Simulation summary

1. B$_{4}$NP$_{2}$As (space group Cm): PET-MAD-S 1.6 (machine-learned potential) lowest optical phonon at the zone centre (negative if imaginary) -97.88 cm⁻¹
2. Cu$_{4}$Ni (space group I4/mmm): DFT-PBEsol lowest optical phonon at the zone centre (negative if imaginary) 113.6 cm⁻¹
3. AuPdSc$_{2}$ (space group P4/mmm): MACE-MPA-0 (machine-learned potential) lowest optical phonon at the zone centre (negative if imaginary) 64.67 cm⁻¹
4. GaCu$_{4}$Te$_{5}$ (space group R3m): PET-OMAD-S (machine-learned potential) lowest optical phonon at the zone centre (negative if imaginary) 20.44 cm⁻¹
5. Ti$_{2}$GeO$_{6}$ (space group P4$_{2}$/mnm): SevenNet-0+D3(BJ) (machine-learned potential) lowest optical phonon at the zone centre (negative if imaginary) 78.82 cm⁻¹
6. Sn$_{2}$Hf$_{6}$Ge (space group P$\bar{6}$2m): DFT-PBEsol lowest optical phonon at the zone centre (negative if imaginary) 80.51 cm⁻¹
7. NiTiSc (space group P$\bar{6}$2m): DFT-PBEsol lowest optical phonon at the zone centre (negative if imaginary) 107.2 cm⁻¹
8. RhSrBaGe (space group R3m): DFT-PBEsol lowest optical phonon at the zone centre (negative if imaginary) 58.10 cm⁻¹
9. Cu$_{3}$AgNi (space group R3m): PET-OMat-S (machine-learned potential) lowest optical phonon at the zone centre (negative if imaginary) 57.62 cm⁻¹
10. Ti$_{12}$Zr$_{6}$O (space group R$\bar{3}$m): DFT-PBEsol lowest optical phonon at the zone centre (negative if imaginary) 83.52 cm⁻¹
11. LaAuO3 (space group P21/m): DFT-PBEsol lowest optical phonon at the zone centre (negative if imaginary) 99.29 cm⁻¹
12. Sc$_{6}$AsS$_{5}$ (space group C2/m): SevenNet-0 (machine-learned potential) lowest optical phonon at the zone centre (negative if imaginary) 95.52 cm⁻¹
13. Sr$_{4}$Ba$_{3}$ (space group I4/mmm): PET-MAD-S 1.6 (machine-learned potential) lowest optical phonon at the zone centre (negative if imaginary) 34.25 cm⁻¹
14. Fe$_{2}$YBSi (space group I4mm): PET-OMat-S (machine-learned potential) lowest optical phonon at the zone centre (negative if imaginary) 168.1 cm⁻¹
15. CaYO2Cl (space group C2/m): SevenNet-l3i5 (machine-learned potential) lowest optical phonon at the zone centre (negative if imaginary) 64.44 cm⁻¹
16. In$_{2}$AgSbTe$_{2}$ (space group Cmc2$_{1}$): PET-MAD-S 1.6+D3(BJ) (machine-learned potential) lowest optical phonon at the zone centre (negative if imaginary) 21.55 cm⁻¹